Compound  Symmetry  Case  Functional  Remark  Result
a-InGaO (In:Ga = 3:1)  -  O atom (bonded to 3 In; 2.71 Å from the defect) at an O vacancy holding two H (charge 0; as two H on metals; the missing O was bonded to 1 In and 2 Ga; nearest metals Ga at 1.9 Å, Ga at 2.0 Å, In at 2.3 Å, In at 3.2 Å and Ga at 3.2 Å)  LAK on r2SCAN geometries  such values missed their lab check; a learned potential made the glass  ¹⁷O quadrupole coupling C_Q (eQV_zz/h) 5.22 MHz
a-SiN:H with 20 at.% H (Si44N62H26 model)  -  reaction Si-H + HBr → Si-Br + H2 of one molecule with one Si-H bond, at one 1.48 Å bond picked for a low product, with the attacked Si bonded to 1 H and 3 N, and the leaving H to 1 Si, in the product  r2SCAN+rVV10  the glass is a bond-switching model  Bader effective charge of the Si being attacked 2.96 e; Bader charge on the Br atom of the molecule -0.71 e
aqueous conversion of [Zn(C2H2N3)(H2O)5]⁺ (octahedral, singlet, ligand bound by 1 ring N) to [Zn(C2H2N3)(H2O)4]⁺ (trigonal bipyramidal, singlet, ligand bound by 1 ring N)  -  balanced by liquid water; ligand, in any protonation state: 1,2,3-triazole  r2SCAN-D4/SMD//B3LYP-D4 with no outer waters  not checked against measurements  standard Gibbs free energy change at 25 °C 5.1 kJ/mol
zincblende gallium phosphide  F-43m  Si-for-Ga substitution, charge +1, defect conc. 1E20 cm-3, w/o free-carrier scattering  r2SCAN + T-matrix and Boltzmann transport  this method missed its lab check on dopants that give free carriers; the defect's scattering is probably a little low  LTC at 300 K with the defect modelled solely by changes in interatomic force constants 90.0 W m-1 K-1
β-silicon nitride  P6_3/m  complex formed by interstitial H and a P-for-Si substitution, charge +1, spin 1/2, about C1 symmetry, nucleus: P with 4 N at 1.65 to 1.66 Å, part of the defect, 3.11 Å from the atom with the most spin  r2SCAN on HSE06 geometries  this charge is never the stable one; the isotropic part lacks core polarization  ³¹P Fermi contact hyperfine constant 1.82 MHz; dipolar ³¹P hyperfine coupling T (A∥ = A_iso + 2T) 1.71 MHz
MoO(OH)* on the Mo/N-terminated β-Mo2N(001) surface  -  -  RPBE//rev-vdW-DF2  the same calculation in rev-vdW-DF2 missed its lab check  reaction energy of formation from solid molybdenum, gaseous H2O and gaseous H2 -1.17 eV
the reaction Al(N(CH3)2)(acac)* → Al(N(CH3)2)* + acac* on Al/Rh-terminated RhAl(110)  -  acac: acetylacetonate  optB88-vdW//rev-vdW-DF2  the same calculation in rev-vdW-DF2 missed its lab check; DFT didn't follow the whole path  forward activation barrier from the adsorbed reactant 1.57 eV
copper dialuminide (CuAl2)  I4/mcm  interstitial S  r2SCAN meta-GGA  -  point-defect relaxation volume from a 192-site supercell calculation 25.5 Å³; nearest defect atom–Al distance 2.28 angstrom
gas-phase reaction Zr(OEt)4 + H2S → Zr(OEt)3(SH) + EtOH  -  -  transition-state theory on ωB97M(2)//PBE0-D3(BJ)  not checked against measurements; the saddle lies below the separated products; the barrier from the reactants' complex may be much higher  log10 of the rate per molecule in s⁻¹ at a co-reactant partial pressure of 100 Pa and 200 °C 0.4; log10 of the rate per molecule in s⁻¹ at a co-reactant partial pressure of 100 Pa and 300 °C 0.7; log10 of the rate per molecule in s⁻¹ at a co-reactant partial pressure of 100 Pa and 400 °C 1.0
TiN(111) having a complete layer of O at the next N positions with H on one O in three, as against amorphous HfO2 with 6.7 OH/nm²  -  initial uptake of tetrakis(dimethylamido)hafnium after the inhibitor trimethoxy(propyl)silane (100 Pa; a full layer wherever it stays), precursor supplied at 10 Pa  transition-state theory on r2SCAN+rVV10 (no better than guessing on published processes)  this method missed its lab check on sticking probabilities; first steps on ideal surfaces, not a film's selectivity; one patch of a glass that a learned potential made; the limits are for a further step that takes 1 s or no time; this approach missed its lab check on selectivity; uptake on oxidised TiN may be too high  lower limit of log10(uptake rate on oxidized TiN / uptake rate on HfO2) at 150 °C -15.0; log10 of the oxidized-TiN/HfO2 uptake rate ratio, upper limit, at 150 °C -3.2
monoclinic hafnium oxide  P2_1/c  Ir-for-Hf substitution, overall spin moment 0 μB when the defect charge is -5, 1 μB when it is -6, metastable arrangement when it is -5  HSE06 hybrid DFT  the same atoms are lower as another defect; an unsure charge correction; from an extrapolated curve; such barriers missed their lab check, and real ones can be far lower  Marcus-theory energy barrier to electron capture, initial charge -5 0.31 eV
one Bi atom on free-standing monolayer 1H-MoTe2 with two Te vacancies, one in each face and as close as they can be  -  where it lands, in a periodic sheet of 61 atoms  r2SCAN+rVV10  -  top filled electronic level, measured from the vacuum level on the side where the atom sits -4.89 eV; LUMO energy relative to the vacuum level on the atom's side -4.62 eV
H/O/TiN(111) with a full O layer on the next-layer N sites and an H:O ratio of 1:3, H sitting on O  -  reaction O-H* + RuO4 → O* and (RuO4·H)*, 0.93 nm² of surface per supercell  r2SCAN+rVV10  this method missed its lab check on barriers  apparent barrier (transition state vs. separated reactants) -3.49 eV
gas-phase reaction SiH3OC(CF3)(CHC(CF3)(O)) → SiHOC(CF3)(CHC(CF3)(O)) + H2  -  -  ωB97M(2)//PBE0-D3(BJ)  not checked against measurements; a ground state's spin is unsure  reaction enthalpy ΔrH at T = 298 K 110.2 kJ/mol
WCl5/hydroxylated anatase TiO2(001), terminal OH density 4.7 nm⁻²  -  molecularly adsorbed at 0.78 per nm²  RPBE-D3//r2SCAN+rVV10  not checked against measurements; the real surface's reconstruction is left out; a bond of the surface opens  E_slab+ads − E_slab − E_ads,free -1.70 eV
clean Ru(0001)  -  reaction Ru(C6H6)(chd) → C12H13Ru* + H* (by C-H scission; Ru(C6H6)(chd) = (benzene)(1,3-cyclohexadiene)ruthenium) at a full inhibitor layer of acetylacetone (enol) (bound by Hacac → C5H7O2* + ½ H2; 2.5 per nm²), less one molecule per cell,, in-plane cell area 1.57 nm², pressure of the gas 10 Pa  transition-state theory on rev-vdW-DF2//r2SCAN+rVV10  not checked against measurements; a spectator ligand has slipped on or left its metal; with estimated vibrations  Arrhenius activation energy referenced to the adsorbed state at 250 °C 0.80 eV; base-10 logarithm of the unimolecular rate constant from the adsorbed state in s⁻¹ at 250 °C 5.2; decadic logarithm of the reaction probability per incident molecule at 250 °C -6.4